Computed values

Task: estimate the DFT-r2SCAN result for Al$_3$Ir$_4$Li(1 0 0) [I4/mmm].
Answer: work function Φ 4.82 eV

Task: estimate the DFT-r2SCAN result for Ga$_5$Co$_6$Fe(0 1 0) [Cmmm].
Answer: work function Φ 4.75 eV